Simulation summary

According to optB86b-vdW on r2SCAN geometries, dissolved V in Re (P63/mmc) (remark: the same calculation in r2SCAN missed its lab check on differences between solutes) has an activation energy for vacancy-mediated diffusion at equilibrium, referenced to the most stable site of 4.74 eV.